DFT results

With DFT (PBEsol), we obtain for PbCd3Se2S2 (space group P1) (Cm order with 54% unlike pairs) a relative energy taking the Cm atomic ordering with 64% unlike-species pairs as zero of 19.24 meV per atom.